Computed values

RhNiZn2 (Fm-3m), (110) surface, 4.1 Å film
functional: LDA
calculated band gap: 0.00 eV

Ti3RhPt2, thin (110)-oriented layer, film thickness ca. 8 Å, Miller indices {110} referred to the underlying tetragonal lattice
functional: HSE06
calculated band gap: 0.00 eV